Computed values

Formula, Symmetry, Method, Result
As₂SiZr, Pm, r²SCAN, interband imaginary permittivity ε″ at 3 eV 23; interband imaginary permittivity ε″ at 5 eV 15
YNi8In3, R3m, r²SCAN, interband imaginary permittivity ε″ at 0.5 eV 118; interband imaginary permittivity ε″ at 0.75 eV 58; interband imaginary permittivity ε″ at 1 eV 57; interband imaginary permittivity ε″ at 1.25 eV 39; interband imaginary permittivity ε″ at 1.5 eV 28; interband imaginary permittivity ε″ at 2 eV 15
BiNi₆Sc₁₂, Im-3, r²SCAN, interband imaginary permittivity ε″ at 3 eV 13; interband imaginary permittivity ε″ at 5 eV 7.8
CuSbSe₂, R3m, r2SCAN+rVV10, interband imaginary permittivity ε″ at 3 eV 17; interband imaginary permittivity ε″ at 5 eV 6.5